{"compound": "Ni6Au2Cu2In5", "space_group": "P3m1", "system": "Fe substituting for Ni (site 2 of 6), 1 in 18", "method": "r²SCAN", "lattice parameter along the a axis [Å]": 4.216, "lattice constant c [Å]": 15.74, "avg. dopant–NN distance (11 neighbors) [Å]": 2.620, "change in average atomic volume [%]": 0.552}
{"compound": "CdTl2GeS4", "space_group": "I-42m, no. 121", "method": "PET-MAD-S 1.6 (machine-learned potential)", "cell volume per atom [A^3/atom]": 25.2}